| formula | space group | theory | result |
|---|---|---|---|
| CuDy₂RbS₄ | Cmcm, no. 63 | r2SCAN | electron mass (along a) 0.31 m_e; electron mass (along b) 0.99 m_e; electron mass (along c) 2.2 m_e |
| Cs3AuTe2 | R-3c | r²SCAN+rVV10 | electron mass (in the ab plane) 0.61 m_e; electron mass (along c) 0.22 m_e |
| CoGa₂O₈Te | Cmmm, no. 65 | r²SCAN+U | electron mass (along b) 7.0 m_e; electron mass (along a) 7.7 m_e |
| C₁₅H₁₄N₂O₂ | P1̄, no. 2 | r²SCAN+rVV10 | electron mass (at 6° from the normal to the bc plane) 2.4 m_e; electron mass (at 20° from the normal to the ab plane) 4.0 m_e; electron mass (at 21° from b) 16 m_e |
| K₃S₆TiY₂ | C2/m, no. 12 | r2SCAN | electron mass (along a) 1.1 m_e; electron mass (along b) 2.9 m_e; electron mass (normal to the ab plane) 10 m_e |
| GaN₄PZn₂ | I4̄, no. 82 | r2SCAN | electron mass (in the ab plane) 0.30 m_e; electron mass (along c) 0.33 m_e |
| O₅S₂Sm₂Ti₂ | I4/mmm, no. 139 | r2SCAN | electron mass (in the ab plane) 0.61 m_e |
| CuNaSe₃Ti | P2₁/m, no. 11 | r2SCAN | electron mass (along b) 0.44 m_e; electron mass (along a) 1.1 m_e; electron mass (normal to the ab plane) 7.1 m_e |
| CuO₈P₃ | C2/m, no. 12 | r2SCAN | electron mass (at 8° from [101]) 0.50 m_e; electron mass (along b) 0.53 m_e; electron mass (at 10° from [10−1]) 1.2 m_e |
| C₉H₁₅NO₇ | P2₁, no. 4 | r²SCAN+rVV10 | electron mass (along a) 1.8 m_e; electron mass (along b) 2.5 m_e; electron mass (normal to the ab plane) 40 m_e |
| Ca₁₀O₂₅V₆ | P6̄, no. 174 | r2SCAN | electron mass (along c) 11 m_e |
| C₁₁H₁₆N₂O₆Zn | P1, no. 1 | r²SCAN+rVV10 | electron mass (at 7° from a) 3.3 m_e; electron mass (at 23° from [110]) 19 m_e |
| Au₂BaSe₄Sn | C222₁, no. 20 | r²SCAN+rVV10 | electron mass (along a) 0.43 m_e; electron mass (along c) 0.44 m_e; electron mass (along b) 0.66 m_e |
| FO₃TiY | C2/m, no. 12 | r2SCAN | electron mass (along b) 1.8 m_e |
| SrNbH5 | Pnnm | r2SCAN | electron mass (along a) 0.10 m_e; electron mass (along c) 0.96 m_e; electron mass (along b) 27 m_e |
| FeGeNa₂S₄ | I4̄, no. 82 | r2SCAN | electron mass (in the ab plane) 4.6 m_e; electron mass (along c) 3.6 m_e |